Crystal; Space group; Case; Theory; Remark; Result
orthorhombic Mg3ZnO4; Pmm2, No. 25; at p = 12 GPa; r2SCAN meta-GGA; -; "longest Mg–X distance (X = first-shell neighbor) 2.062 Å; volume strain ε_V -6.848 %"
orthorhombic MgRuO4; Pnc2, No. 30; -; r2SCAN meta-GGA; -; longest Mg–X distance (X = first-shell neighbor) 2.084 Å
high-pressure clinoenstatite (magnesium metasilicate); C2/c, No. 15; at p = 8 GPa; HSE06 hybrid DFT; -; "longest Mg–X distance (X = first-shell neighbor) 2.205 Å; volume strain ε_V -6.034 %"
MgB2C2; Pnnm; at 20 GPa; r2SCAN meta-GGA; -; "longest Mg–X distance (X = first-shell neighbor) 2.364 Å; volume strain ε_V -12.15 %"
orthorhombic Ba6Sr2MgCa3; Imm2, No. 44; ε_[100] = -0.75%, uniaxial; r2SCAN meta-GGA; -; "longest Mg–X distance (X = first-shell neighbor) 3.980 Å; mean ε_trans 0.204 %"
MgZnPb2Br8; C2/m; -1.5% uniaxial strain along [010]; r2SCAN+D3(BJ); -; "longest Mg–X distance (X = first-shell neighbor) 2.705 Å; mean ε_trans 0.331 %"
Mg2ZnCdPt2O8; Imm2; +0.5% uniaxial strain along [010]; r2SCAN meta-GGA; -; "longest Mg–X distance (X = first-shell neighbor) 2.137 Å; mean ε_trans -0.180 %"
monoclinic MgY4Se7; Cm, No. 8; ε_[010] = +1%, uniaxial; DFT (PBEsol); -; "longest Mg–X distance (X = first-shell neighbor) 2.763 Å; mean ε_trans -0.265 %"
orthorhombic MgZnS2; Pna21, No. 33; ε_biax = -0.5% in the (001) plane; r2SCAN meta-GGA; -; "longest Mg–X distance (X = first-shell neighbor) 2.452 Å; ε_⊥ (normal to the (001) plane) 0.390 %"
orthorhombic SrMg2Ti2O7; Imm2, No. 44; at p = 8 GPa; r2SCAN meta-GGA; -; "longest Mg–X distance (X = first-shell neighbor) 2.162 Å; volume strain ε_V -4.976 %"
tetragonal MgTaCo2; P4/mmm, No. 123; ε_biax = +1.6% in the (001) plane; r2SCAN meta-GGA; doubtful; longest Mg–X distance (X = first-shell neighbor) 3.088 Å
Ba2Mg2SeS3; Pmm2; -1% uniaxial strain along [001]; r2SCAN meta-GGA; -; "longest Mg–X distance (X = first-shell neighbor) 2.575 Å; mean ε_trans 0.248 %"